- AcAlS$_{3}$ (C2/m, monoclinic), arsenic substituting for sulfur (next to 2 Al), on 1 of 18 sublattice sites: TASK net spin magnetization integrated over the cell 0.995 μB, maximum local spin moment 0.335 μB
- barium gallate (BaGa$_{2}$O$_{4}$) (Ama2, orthorhombic), zinc substituting for gallium, on 1 of 12 sublattice sites: PBEsol net spin magnetization integrated over the cell 1 μB, maximum local spin moment 0.252 μB
- molybdenum(VI) dichloride dioxide (MoO$_{2}$Cl$_{2}$), hydrogen substituting for oxygen (site 2 of 2) in a sheet, on 1 of 8 sublattice sites: r2SCAN net spin magnetization integrated over the cell 1 μB
- ordered Hf$_{0.5}$Ti$_{0.5}$PtSe$_{4}$, niobium substituting for platinum (site 1 of 2) in a sheet, on 1 of 4 sublattice sites: r2SCAN net spin magnetization integrated over the cell 1 μB, maximum local spin moment 0.434 μB
- Li$_{4}$WO$_{5}$ (P-1, triclinic), lead substituting for lithium (site 2 of 5), on 1 of 16 sublattice sites: EV93 net spin magnetization integrated over the cell 0.995 μB, maximum local spin moment 0.209 μB
- Ba6Ni5O15 (R32), Fe substituting for Ni (site 3 of 3), 1 in 5: PBEsol net spin magnetization integrated over the cell 4 μB, maximum local spin moment 1.600 μB
- CaMg$_{2}$PAs (P3m1, trigonal), neutral arsenic self-interstitial, simulation box of 30 atoms: r2SCAN net spin magnetization integrated over the cell 1 μB, maximum local spin moment 0.200 μB
- CsLaMnCl$_{6}$ (P312, trigonal), antimony substituting for manganese, on 1 of 6 sublattice sites: PBEsol net spin magnetization integrated over the cell 26 μB, maximum local spin moment 4.440 μB
- MgScTaO5 (Amm2), F substituting for O (site 2 of 6), 1 in 30: r2SCAN net spin magnetization integrated over the cell 1 μB, maximum local spin moment 0.204 μB
- monoclinic aluminium niobate, hafnium substituting for aluminum, 25% Hf doping: MS1 net spin magnetization integrated over the cell 1 μB, maximum local spin moment 0.606 μB
- CuSnBiSe$_{3}$ (P2$_{1}$/m, monoclinic), neutral tin vacancy, simulation box of 24 atoms: PBEsol (remark: doubtful) net spin magnetization integrated over the cell 0.156 μB, maximum local spin moment 0.019 μB
- In$_{2}$Ga$_{5}$PAs$_{6}$ (R3m, rhombohedral), neutral indium vacancy (site 2 of 2), simulation box of 42 atoms: LDA (remark: doubtful: the moment doesn't fit the electron count, so bands are partly filled on this k-mesh) net spin magnetization integrated over the cell 0.627 μB, maximum local spin moment 0.274 μB